DFT results

Crystal  Symmetry  Case  Method  Result
tetragonal InWV₂  P4/mmm  -  LDA (VWN)  N(E) within ~0.2 eV of EF 0.995 states/eV per atom; mean carrier speed at the Fermi energy 2.302 10⁵ m/s
ilmenite-type ZnSiO₃  -  under uniaxial strain of -1.5% in the [11̄00] direction  MACE-MPA-0 (machine-learned potential)  frequency of the lowest Γ-point optical mode (negative values denote imaginary frequencies) 127.8 1/cm
tetragonal Ni₄Hf  I4/m  in the TaNi₄ lattice  HISS  calculated bandgap energy 0.00 eV
monoclinic ordered Sn₀.₅Ge₀.₂₅Si₀.₂₅  C2/m  -  GFN1-xTB (tight binding)  Voigt–Reuss–Hill shear modulus 24.73 GPa; Hill-averaged Young's modulus 64.72 GPa; Poisson's ratio νH in the Hill approximation 0.309; Vickers hardness (empirical model) 3.734 GPa; longitudinal wave velocity of the polycrystalline aggregate 4.161 km/s; vt (polycrystal) 2.189 km/s